- Sn2GeSi (space group R3m), In substituting for Sn (next to 1 Ge and 3 Si), 1 in 14: PBEsol a 4.266 Å, unit-cell parameter c 20.99 Å, average distance from the impurity site to the 4 nearest atoms 2.591 Å, change in cell volume per atom -0.706 %
- SnGeSb4Se8, point defect Si(Sb) (site 3 of 4) in a sheet, 25% Si-doped: rSCAN calculated largest energy gap near the Fermi level 0.354 eV, calculated electronic gap between occupied and empty levels 0.000 eV
- L12 MnNi3, (111)-oriented surface, slab thickness = 4.1 Å: PBE degree of spin polarisation around E_F -59.37 %, largest on-site spin moment 3.661 μ_B
- AgCuAl3 (space group P3m1, #156), (11-20)-oriented surface, slab thickness = 6.3 Å: PBE+D3(BJ) calculated bandgap energy 0.00 eV
- Ga4AlAsP2Sb2 (space group Cm, #8): revPBE+D3(BJ) (remark: doubtful: it includes the strain energy of another functional's geometry) formation energy from the elements -0.20 eV per atom
- HgZn2SeTe2 (space group P3m1, #156): PBEsol (remark: doubtful) isotropic shear modulus μ (Hill approximation) 16.07 GPa, Young's modulus (Voigt–Reuss–Hill average) 43.52 GPa, single-crystal elastic constant C11 69.89 GPa, single-crystal elastic constant C12 42.49 GPa, single-crystal elastic constant C13 33.12 GPa, single-crystal elastic constant C33 91.47 GPa
- HfZrN2 (space group P-6m2, #187): SevenNet-l3i5 (machine-learned potential) (remark: without LO-TO splitting) highest-frequency Γ mode without LO–TO splitting 701 cm-1
- Pt2GeSi (space group Pmc2_1, #26), (010)-oriented surface, slab thickness = 6.0 Å: LDA surface energy per unit area 2.04 J/m2